DFT results

With r2SCAN, we obtain for C_i in a-HfO₂/a-SiO₂ between TiN(001) electrodes (+1.7 O/nm²) (in the electrode's outer plane at interface 1 (with the amorphous HfO2), 8.6×10¹³ per cm²) (remark: one site in one model) a closest-neighbor bond length of the C atom, to N of 1.380 angstrom and a Bader charge on C of -0.85 e. With HISS, we obtain for an S vacancy with 2 H atoms added near the interface between amorphous Al₂O₃ and monolayer MoS₂ (1.5 Å into the monolayer MoS2 from interface 1) (remark: one site in one model; the same calculation in HSE06 missed its lab check) an energy separation from the monolayer MoS₂ VBM up to the (+2/+1) transition level of 0.57 eV and an energy separation from the monolayer MoS₂ VBM up to the (+1/0) transition level of 1.04 eV. With HISS, we obtain for N-on-O substitution close to the Al₂O₃/Al₀.₂₅Ga₀.₇₅N(0001) heterointerface (2.9 Å into the amorphous Al2O3 from interface 2, the N face, (000-1), of Al0.25Ga0.75N against Al2O3, at a site bonded to 3 Al) (remark: one site in one model; includes a wider rearrangement of the stack; not converged with the cell's size; its depth differs with its charge; the same calculation in HSE06 missed its lab check) a thermodynamic charge-state transition energy (+3/+2) from the valence band top of Al₀.₂₅Ga₀.₇₅N of 0.90 eV. Calculations on [Hf(C₂H₄NO₂)(OH)(H₂O)₄]²⁺(aq) (pentagonal bipyramidal, singlet, ligand bound by 1 O on N and 1 carbonyl O, protonated at amide N; ligand, in any protonation state: acetohydroxamate) with ωB97M-V/SMD//B3LYP-D4 with no outer waters yield an IAO charge on Hf of 1.74 e, an intrinsic atomic orbital charge on the acetohydroxamate ligand of -0.28 e, an IAO group charge averaged over the water ligands of 0.22 e, an IAO charge on the hydroxide ligand of -0.35 e and a max q_IAO(H) of 0.450 e. Calculations on one impact of a neutral 50 eV Ar atom on silanol-bearing α-cristobalite SiO₂(101) (4.9 single SiOH/nm²) (incident along the normal, aimed at a point 0.1 Å from the highest Si atom, on a line that passes 0.87 Å from O at the top and 1.68 Å from H 0.1 Å above the top, slab at 0 K) with r2SCAN molecular dynamics (remark: not checked against measurements; a longer run might end differently; one trajectory, not a mean) yield a N_broken, slab bonds still broken between remaining atoms after relaxing of 3 and a number of new bonds in the slab between the atoms that remain, after relaxing of 4. With PBEsol ΔSCF on r2SCAN+rVV10 geometries, we obtain for a Hf atom (in C6H17HfN2O; bonded to 2 N and O, and to 2 O of the surface) of the adsorbed product of the step O-Hf(NEtMe)3* + H2O → O-Hf(NEtMe)2(OH)* + HNEtMe (earlier: Hf(NEtMe)4 binds at O-H and loses NEtMe as HNEtMe) on amorphous Ta2O5 with 4.7 OH per nm² (coverage 0.79 per nm²) (remark: not checked against measurements; one small patch, and a learned potential made the glass; the surface is metastable, as it has a lower form; the product may have lower forms; less sure for a transition metal in a compound) a Hf 4f7/2 binding energy shift relative to Hf bonded to 4 N in gas-phase Hf(NEtMe)4 of 0.25 eV. Calculations on brittle cleavage along a (111) sheet of Rh solutes occupying Ir lattice sites in iridium (Fm3̄m, cubic) (3.91 Rh per nm² or 1 per 4 primitive cells of the plane, neutral cell, cut between atomic planes 2.22 Å apart) with PBEsol on rescaled r2SCAN geometries (remark: not checked against measurements) yield a change in rigid work of separation per Rh atom relative to the pure crystal of 0.02 eV, an ideal cleavage strength (rigid separation, estimated at the opening where the r2SCAN stress peaks) of 44.2 GPa and a peak traction change Δσ_max/σ_max,0 relative to the pure crystal (estimated at the r²SCAN peak opening) of -1.2 %. Calculations on B on C's site next to Ga on Si's site in 4H-SiC (P63mc) (4H polytype, charge -1, spin 1/2, on the hexagonal site of Si and the quasi-cubic site of C, about Cs symmetry, nucleus: Ga with 3 C at 1.98 Å and 1 B at 2.12 Å, part of the defect, 2.12 Å from the atom with the most spin) with HSE06 (remark: the isotropic part lacks core polarization) yield a ⁶⁹Ga principal hyperfine coupling constant (smallest in magnitude) of 6.91 MHz, an intermediate-magnitude principal value of the ⁶⁹Ga hyperfine tensor of 7.41 MHz and a largest-magnitude principal value of the ⁶⁹Ga hyperfine tensor of 240 MHz.